DFT results

Formula, Symmetry, Case, Functional, "Site-projected magnetic moment at the solute, μ_solute [μB]", Defect-induced magnetic moment change ΔM [μB]
Au, Fm-3m, Mo on Au's site, RPBE, 2.2, 3.1
fcc Co, -, substitutional indium (InCo), RPBE, -0.1, -3.2
Cu, Fm-3m, substitutional chromium (CrCu), GGA-PBEsol, 3.0, 3.8
Ni, Fm-3m, Ti on Ni's site, GGA-PBEsol, -0.2, -4.1